NaLiHg [#187], In_Li center, sublattice concentration 1/12; PET-OMAD-S (machine-learned potential); substitutional energy -0.1 eV